DFT results

MoW3O12 (Cm, No. 8), 2.5 GPa by r2SCAN meta-GGA -> computed smallest direct gap 1.487 eV